{"compound": "wurtzite AlN", "experimental value": "band gap = 6.2 eV (2H, 300 K)", "method": "r2SCANh", "calculated band gap [eV]": 5.59}